Calculated properties

Calculations on the Mn–Os pair (neutral atoms, isolated) (lowest-lying state found, central collision (b = 0), energy in the centre-of-mass frame) with scalar-relativistic LDA (remark: not checked against measurements) yield a distance of closest approach (at 300 eV) of 0.844 Å, a distance of closest approach (at 1000 eV) of 0.639 Å and a distance of closest approach (at 3000 eV) of 0.4623 Å. Calculations on the aqueous oxidation of the Si-P bond of SiH2(OH)-PH2 (a cluster model of phosphorus-doped silicon) by H2O2 (1 M etchant, +3 explicit H2O, multi-step oxidation) with LC-ωPBE-D3(BJ)/SMD//B3LYP-D4 (remark: this method missed its lab check; in ωB97M-V/SMD it lies below a neighboring minimum, so is no barrier from that side) yield a Gibbs energy of the first transition state relative to the separated reactants (Si-O forms and H transfer, 25 °C) of 74.5 kJ/mol. With HSE06 ΔSCF on r2SCAN+rVV10 geometries, we obtain for a surface Al atom (bonded to 3 N and F; 1.8 Å below the adsorbate-free surface's top heavy atom) beside reacted AlMe2Cl (split into C2H6Al (on Al and F) and Cl (on Al)) on AlN(0001), with three F for every four top Al atoms (coverage 1.00 per nm²) (remark: its lab check passed, but had no case like this; the slab has an unscreened polarization field; the slab's own field lowers the top's lines by roughly 0.55 eV against the substrate's; its calibration, in a metal, may not carry over; other products may be lower) a core-level Al 2p3/2 binding energy (from the vacuum level of the adsorbate-free surface, calibrated to one measured line) of 81.00 eV. With r2SCAN, we obtain for ZB AlN:Zn (Zn on 6.25% of cation sites, compensating V_N on 2.08% of N sites) (unstressed, disorder represented by a single Al<sub>45</sub>Zn<sub>3</sub>N<sub>47</sub> quasirandom cell) (remark: the same calculation in HSE06 missed its lab check) a calculated band gap (counting any defect levels) of 1.45 eV. Calculations on the Al–K pair (neutral atoms, isolated) (most stable electronic state found, E = 0 for the dissociated atoms) with scalar-relativistic ωB97M-V (remark: not checked against measurements) yield an interaction energy (1.5 Å apart) of 12.59 eV, an interaction energy (1.6 Å apart) of 9.116 eV, an interaction energy (1.8 Å apart) of 4.992 eV, an interaction energy (2 Å apart) of 2.756 eV, an interaction energy (2.2 Å apart) of 1.425 eV and an interaction energy (2.4 Å apart) of 0.629 eV. With LC-ωPBE-D3(BJ)/SMD//B3LYP-D4, we obtain for HF attack on a SiH(SiH<sub>3</sub>)<sub>2</sub>-GeH<sub>3</sub> cluster representing SiGe with Si–Ge bond rupture in aqueous medium (associative pathway, 3 additional explicit waters, etchant concentration 1 mol/L) (remark: this method missed its lab check; in ωB97M-V/SMD it lies below a neighboring minimum, so is no barrier from that side) a Gibbs energy of the first transition state relative to the separated reactants (Si-F forms and 2 H transfers, 25 °C) of 82.2 kJ/mol and a Gibbs energy of the third transition state relative to the separated reactants (H transfer, 25 °C) of 114.3 kJ/mol. With HSE06, we obtain for substitutional Se in c-silicon (spin-polarized, total moment 0 μB at charge state +2 and 1 μB at charge state +1) a mass-weighted displacement ΔQ between the charge states (+2/+1) of 0.42 amu^½ Å and a largest displacement of an atom between the charge states (+2/+1) of 0.02 Å. With HSE06, we obtain for polar orthorhombic (Pca21) ZrO2 with La on 6.25% of the cation sites and compensating vacancies on 1.56% of the O sites, with the dopants filling adjacent cation planes in turn, normal to the polar phase's b axis (stress-free, Zr30La2O63 cell) (remark: not checked against measurements) a calculated band gap (counting any defect levels) of 5.05 eV. Calculations on tetragonal (P42/nmc) Hf0.5Zr0.5O2 with Ca on 3.12% of the cation sites and compensating vacancies on 1.56% of the O sites (clamped to the polar phase's (111) plane at 0% biaxial strain, in its own lowest orientation, one quasi-random Zr16Hf15CaO63 cell) with PBEsol (remark: the same calculation in r2SCAN+rVV10 missed its lab check) yield an energy relative to the polar Pca21 film of 34.8 meV per formula unit. With r2SCAN+rVV10, we obtain for surface-hydroxylated hexagonal La<sub>2</sub>O<sub>3</sub>(0001) with a rearranged, OH-bearing structure, after replacement of 5.0 × 10¹⁴ OH/cm² with F (1.20 nm² slab cell) a mean Bader charge before the modification (surface La bonded to 2 F of the added atoms) of 2.13 e, a mean Bader charge after the modification (surface La bonded to 2 F of the added atoms) of 2.16 e, a mean length of the intact back bonds to O before the modification (surface La bonded to 2 F of the added atoms) of 2.523 Å and a mean length of the intact back bonds to O after the modification (surface La bonded to 2 F of the added atoms) of 2.514 Å. Calculations on the band of the bend of CH bonded to three C (mixed with the motion of the slab's own bonds; 10 modes per cell) at the reacting site before the step C-H* + MoO2Cl2 → C-MoO2Cl* + HCl on hydrogen-terminated diamond (111) surface with one H on each surface C (0.9 nm² per periodic cell) with r2SCAN+rVV10 yield a harmonic wavenumber of the band's lowest mode of 1244 cm-1 and a harmonic wavenumber of the band's highest mode of 1293 cm-1. Calculations on the etch step (*Ge)3GeBr + HBr(g) → (*Ge)2GeBr2 + *GeH (HBr breaking the Ge-Ge back bond) on Ge(111), with one Br on each top Ge atom (1.25 nm² cell) with transition-state theory on RPBE//r2SCAN+rVV10 (remark: r2SCAN+rVV10 missed its lab check on barriers) yield a log10 of the rate of crossing the barrier in s⁻¹ (from the gas at 1 Torr, per free site, 25 °C) of -65.5, a log10 of the rate of crossing the barrier in s⁻¹ (from the gas at 1 Torr, per free site, 250 °C) of -36.3 and a log10 of the rate of crossing the barrier in s⁻¹ (from the gas at 1 Torr, per free site, 600 °C) of -20.6. Calculations on an In atom (neighbours O at 2.01, 2.03, 2.11 and 2.11 Å; nearest metal Zn at 3.20 Å; 2.57 Å from the defect) at an O vacancy (charge +2; the missing O was bonded to 2 In and 1 Zn; nearest metals Zn at 2.0 Å, In at 2.4 Å, In at 2.6 Å, In at 3.1 Å and Zn at 3.1 Å) in amorphous indium gallium zinc oxide with an atomic ratio of In:Ga:Zn = 4:2:3 with HSE06 on r2SCAN geometries (remark: such values missed their lab check, which had only other elements; a learned potential made the glass) yield a quadrupole coupling C_Q of ¹¹⁵In of 345 MHz and a field-gradient asymmetry η of 0.42. Calculations on an O atom (bonded to 3 In and 1 Zn; 2.47 Å from the defect) at an O vacancy holding one H (charge -1; as H on metal; the missing O was bonded to 3 In and 1 Zn; nearest metals In at 1.7 Å, In at 2.0 Å, In at 2.3 Å, In at 3.5 Å and In at 3.9 Å) in amorphous In-Ga-Zn oxide (In:Ga:Zn = 10:1:1) with HSE06 on r2SCAN geometries (remark: such values missed their lab check; a learned potential made the glass; it may ionize in a larger cell; metals trap two of the electrons, and in HSE06 such forms are almost never as stable as charge +1) yield a quadrupole coupling C_Q of ¹⁷O of 3.16 MHz. With r2SCAN, we obtain for N trapped at a vacancy of Al in IrAl (Pm-3m) (N next to 3 Al and 2 Ir) (remark: the real crystal is probably full of vacancies, unlike this ideal one) a vibrational energy ħω of N in the fixed host (lowest of three modes) of 50 meV, a vibrational energy ħω of N in the fixed host (middle of three modes) of 71 meV and a vibrational energy ħω of N in the fixed host (highest of three modes) of 114 meV. Calculations on Cl trapped at a vacancy of N in Ta2N (P-31m) (the lowest of the inequivalent N sites, Cl next to 6 Ta) with PBEsol on rescaled r2SCAN geometries (remark: not checked against measurements; the lowest interstitial has a host atom off its site, which may take a high barrier to reach) yield a binding energy of interstitial Cl to the vacancy (positive if they attract, without zero-point energy) of 2.39 eV and a binding energy of interstitial Cl to the vacancy (positive if they attract, with zero-point energy from r2SCAN) of 2.39 eV.